Calculated properties

[GGA-PBE] LiBaInSb2 in P2/m: magnetic moment per atom = 0.00 μ_B/atom